Simulation summary

- Pb2HfCaO6 (P4mm): HSE06 enthalpy of formation -2.13 eV atom⁻¹
- InAu2SnBi (C2/m): r2SCAN+SOC (remark: doubtful: it includes the strain energy of another functional's geometry) enthalpy of formation -0.10 eV atom⁻¹
- Ni7Ge4 (Imm2): BEEF-vdW (remark: doubtful: it includes the strain energy of another functional's geometry) enthalpy of formation -0.25 eV atom⁻¹
- ordered Mg0.4Zn0.4Cd0.2Se0.8Te0.2 (Cm), Cm configuration, 47% heteroatomic pairs: LDA (remark: doubtful: it includes the strain energy of another functional's geometry) enthalpy of formation -0.72 eV atom⁻¹
- Na2SnS2Te (Imm2): r2SCAN enthalpy of formation -0.88 eV atom⁻¹
- CaCu2SiTe4 (I-42m): PBEsol enthalpy of formation -0.35 eV atom⁻¹
- TiCs2F2Br4 (C2/m): r2SCAN enthalpy of formation -2.43 eV atom⁻¹
- ordered Tl2Cd0.5Hg0.5SiSe4 (P-42m): SCAN enthalpy of formation -0.49 eV atom⁻¹
- Rb2N2F (C2/m): r2SCAN enthalpy of formation -1.26 eV atom⁻¹
- ordered AlP0.5As0.5 (P1): optB86b-vdW (remark: doubtful: it includes the strain energy of another functional's geometry) enthalpy of formation -0.57 eV atom⁻¹
- RbLiHfF6 (P312): PBEsol enthalpy of formation -3.48 eV atom⁻¹
- CdK2Si (Cmcm): r2SCAN enthalpy of formation -0.08 eV atom⁻¹
- SnMgO3 (P4mm): LDA (remark: doubtful: it includes the strain energy of another functional's geometry) enthalpy of formation -2.05 eV atom⁻¹
- As2NbTe3 (P-3m1): rev-vdW-DF2 enthalpy of formation 0.14 eV atom⁻¹
- V6O (P-31m): PBEsol enthalpy of formation -0.47 eV atom⁻¹
- Cd3BeTeS3 (Amm2): BEEF-vdW enthalpy of formation -0.63 eV atom⁻¹